Computed values

(010)-oriented PdK2S2 surface (Cmc21, no. 36), film thickness 22.9 Å | DFT-PBEsol | electron affinity χ 2.91 eV
Ca3PdIn3Ge2 (P-62m) | DFT-PBEsol (remark: without LO-TO splitting) | highest Γ-point phonon frequency 206 cm-1
L12 Rh3Ti, W(Ti) defect, 1 of 8 replaced | AM05 | average DOS within approximately ±0.4 eV of the Fermi level 0.828 states/eV per atom
GaAlIn2SSe3 (Pm, no. 6) | PBEsol+D3(BJ) | formation energy from the elements -0.58 eV/atom
In5NP4 (R3m) | PET-MAD-S 1.6+D3(BJ) (machine-learned potential) | incompressibility 75 GPa
(11-20)-oriented LuLiSTe surface (P3m1, no. 156), film thickness 10.2 Å | HISS+SOC | computed energy band gap 2.89 eV
AlRbSbH (R3m, no. 160) | MACE-MPA-0 (machine-learned potential) | formation energy from the elements -0.37 eV/atom
Pt2EuSi2 (Fmmm, no. 69), Eu(Pt)⁰ defect, 30-atom host supercell | HISS | average DOS within approximately ±0.4 eV of the Fermi level 0.340 states/eV per atom | DOS spin polarization near EF 0.93 % | total magnetic moment per cell 7.11 μ_B | maximum spin magnetic moment on a single atom 6.927 μ_B
BaBrI (P-62m) | r²SCAN-L | hole effective mass (harmonic mean over directions) 0.981 m_0
K2UO4 (I4/mmm), (001) surface, 6.6 Å film | DFT-PBEsol | surface energy γ 0.21 J/m²
ReRb2FCl5 (I4mm, no. 107), V(Rb)⁰ defect, 36-atom supercell, elemental reference states | DFT-r2SCAN (remark: doubtful: the cell's symmetry or starting geometry may have kept it from a lower structure) | formation energy E_f 4.56 eV
WSrO4 (C2/c, no. 15), Re(W) defect, 1 of 4 replaced | vdW-DF | total magnetic moment per cell 1 μ_B | maximum spin magnetic moment on a single atom 0.598 μ_B
Rh5Mo4W (P4/mmm, no. 123) | DFT (LDA) | average DOS within approximately ±0.4 eV of the Fermi level 0.655 states/eV per atom
LiSrBO3 (P21/c), La substituting for Sr, 1 in 4 | PBEsol+D3(BJ) | total magnetic moment per cell 1 μ_B | maximum spin magnetic moment on a single atom 0.315 μ_B
BaSrSn4O6 (Amm2) | DFT-HSE06 | mean Sr–neighbor distance (5 nearest neighbors) 2.554 Å
Al5Ni2PtCo2 (P4mm, no. 99), Al(Ni)⁰ defect (site 1 of 2), 40-atom supercell, elemental reference states | MACE-MPA-0 (machine-learned potential) | formation energy E_f 1.98 eV
Hg4CdSeTe4 (Imm2, no. 44) | HISS | computed smallest valence-to-conduction band gap at the same k-point 0.410 eV
rhombohedral BiAlO3 (R3c), Cd substituting for Bi, 1 in 8 | DFT-r2SCAN | lattice parameter a 5.349 Å | cell parameter along the c axis 13.22 Å | mean distance between the dopant and its 6 nearest neighbours 2.407 Å | ΔV/V (per-atom volumes) -1.880 %
ZnHgTe2 (C222, no. 21), Te(Zn)⁰ defect (site 2 of 2), 24-atom host supercell | r²SCAN+D4 | computed width of the largest electronic gap close to EF 0.278 eV | computed gap between the highest occupied and lowest unoccupied levels 0.278 eV
CdMgSTe (I212121, no. 24), Cl(S) defect, 1 of 8 replaced | DFT-r2SCAN | lattice parameter a 6.233 Å | cell parameter along the b axis 6.217 Å | cell parameter along the c axis 12.15 Å | mean distance between the dopant and its 4 nearest neighbours 2.842 Å | ΔV/V (per-atom volumes) 2.083 %
RhHfAs (Pnma, no. 62), Ga(As) defect, 1 of 8 replaced | DFT-PBEsol | average DOS within approximately ±0.4 eV of the Fermi level 0.420 states/eV per atom
(10-10)-oriented Y3AsS2 surface (P-3m1, no. 164), film thickness 6.8 Å | DFT (LDA) | workfunction 3.65 eV
Cu3VSe4 (P-43m), Ni substituting for Cu, 1 in 12 | DFT-PBEsol (remark: doubtful: the moment doesn't fit the electron count, so bands are partly filled on this k-mesh) | computed width of the largest electronic gap close to EF 0.618 eV | computed gap between the highest occupied and lowest unoccupied levels 0.000 eV
(100)-oriented TiSiC2 surface (P-4m2, no. 115), film thickness 14.3 Å | HSE12s | computed smallest valence-to-conduction band gap at the same k-point 1.287 eV
Ti8MnCu3 (P4/mmm), Cd substituting for Cu (site 1 of 2), 1 in 12 | DFT-r2SCAN | lattice parameter a 2.953 Å | cell parameter along the c axis 20.91 Å | mean distance between the dopant and its 12 nearest neighbours 2.858 Å | ΔV/V (per-atom volumes) 1.256 %
InAu6 (P4/mmm, no. 123), Mg(In) defect, 1 of 4 replaced | DFT-r2SCAN | substitutional energy -1.16 eV
BiCu2LaO2Se2 (P4mm, no. 99), In(Bi) defect, 1 of 4 replaced | DFT-HSE06 | computed width of the largest electronic gap close to EF 1.029 eV | computed gap between the highest occupied and lowest unoccupied levels 1.029 eV
Be3Zn4Te7 (R3m), Bi substituting for Te (site 5 of 7), 3.57% Bi | DFT-r2SCAN (remark: doubtful: the moment doesn't fit the electron count, so bands are partly filled on this k-mesh) | total magnetic moment per cell 0.557 μ_B | maximum spin magnetic moment on a single atom 0.093 μ_B
Mo14WTa (P4/mmm, no. 123), Ta(Mo)⁰ defect (site 5 of 5), 32-atom supercell, elemental reference states | DFT-HSE06 (remark: doubtful: it includes the strain energy of another functional's geometry) | formation energy E_f -0.52 eV
(110)-oriented Bi2Ni surface (Pa-3, no. 205), film thickness 9.2 Å | HISS | computed energy band gap 0.00 eV
RbNaAgSb (P21/m), neutral Ag-on-Sb antisite, 32-atom cell | DFT-r2SCAN | average nearest-neighbor outward relaxation at the defect site -0.020 Å | largest host-atom relaxation distance 0.150 Å
Zn3Au6Sr2 (R-3c, no. 167), V(Sr)⁰ defect, 44-atom host supercell | DFT-r2SCAN | average DOS within approximately ±0.4 eV of the Fermi level 0.329 states/eV per atom